Computed values

With r²SCAN+rVV10 with HSE06 band edges, we obtain for Im-3m Nb(100) on C2/m In2Ge2O7(010), fit 2 (remark: this method failed a lab check: a barrier's change between two metals on one substrate) a Schottky barrier height for electrons of 0.0566 eV and a Schottky barrier height for holes of 3.82 eV.